Computed values

## Fm-3m Ba2MgWO6(100) on P-4m2 InGaP2(100) [zincblende (110)], fit 4
r2SCAN+rVV10 results
W_sep: 0.762 J/m^2
closest atomic contact across the interface: 2.21 Å
potential step due to the interface dipole: -2.69 eV